Computed values

| Formula | Symmetry | Functional | Result |
|---|---|---|---|
| CaYBiSe4 | P2/m | AFQMC on cohesion (with the RPA's size correction) | AFQMC cohesive energy 4.29 eV per atom; fraction of the cohesive energy due to electron correlation 40 % |
| alpha-MnSe | Fm-3m, #225 | r²SCAN | modulus of rigidity (G) 41 GPa; Young modulus 103 GPa |